Computed values

trigonal ScAl5N6 (space group P31m, no. 157), neutral aluminum vacancy (V_Al) (site 1 of 2), 36-atom cell / HSE06 / theoretical width of the largest electronic gap close to E_F: 2.549 eV / theoretical HOMO-LUMO gap: 1.450 eV / net spin magnetization integrated over the cell: 3 Bohr magnetons / highest spin magnetic moment among all atomic sites: 0.650 Bohr magnetons
orthorhombic K2AuP (space group Cmcm, no. 63), bismuth atom occupying a phosphorus lattice site (Bi_P), 1 in 8 / r²SCAN / theoretical width of the largest electronic gap close to E_F: 1.148 eV / theoretical HOMO-LUMO gap: 1.148 eV
orthorhombic CaV2O5 (space group Pmmn, no. 59), tantalum atom occupying a vanadium lattice site (Ta_V), 1 in 8 / HSE06 (remark: doubtful: the moment doesn't fit the electron count, so bands are partly filled on this k-mesh) / theoretical width of the largest electronic gap close to E_F: 2.186 eV / theoretical HOMO-LUMO gap: 0.000 eV / net spin magnetization integrated over the cell: 1 Bohr magnetons / highest spin magnetic moment among all atomic sites: 1.031 Bohr magnetons
B1 AlN, chlorine atom occupying a nitrogen lattice site (Cl_N), 12.5% Cl / r²SCAN / theoretical width of the largest electronic gap close to E_F: 3.069 eV / theoretical HOMO-LUMO gap: 0.000 eV; vs lab value: undoped AlN (phase not stated): band gap = 6.28 eV (5 K, direct, optical absorption)